First-principles data

r2SCAN+rVV10 run on amorphous HfO2 with 6.7 OH per nm², reaction O-[C2H6ClSi]* + Hf(NMe2)4 → O-Hf(NMe2)3* + [C2H6ClSi]NMe2 (Hf(NMe2)4 = tetrakis(dimethylamido)hafnium) at a full inhibitor layer of dichlorodimethylsilane (bound by SiMe2Cl2 + H* → SiC2H6Cl* + HCl; 3.3 per nm²), less one molecule per cell,, 1.19 nm² cell (remark: an unconfirmed saddle; one patch of a glass that a learned potential made) finished: Bader charge on the reacting O atom in the transition state = -1.32 e, Bader charge on the reacting Si atom in the transition state = 2.98 e, Bader charge on the reacting Hf atom in the transition state = 2.53 e, Bader charge on the reacting N atom in the transition state = -1.49 e
r2SCAN+rVV10 run on amorphous SiO2 with 4.1 OH/nm², reaction [C2H3O2]* + CoCp(CO)2 → [C2H3O2]Co(C5H5)(CO)* + CO (CoCp(CO)2 = dicarbonyl(cyclopentadienyl)cobalt) at a full inhibitor layer of acetic acid (bound by AcOH + OH* → C2H3O2* + H2O; 3.4 per nm²), less one molecule per cell,, A = 1.45 nm² per cell (remark: an unconfirmed saddle; one patch of a glass that a learned potential made; the slab has a lower form) finished: Bader charge on the reacting O atom in the transition state = -1.22 e, Bader charge on the reacting Co atom in the transition state = 0.82 e, Bader charge on the reacting C atom in the transition state = 1.02 e